GFN1-xTB (tight binding) predicts that ZrTi3O8 (P2/m) (+3% biaxial strain in the (100) plane) has an average volume per atom of 10.2 Å³ per atom.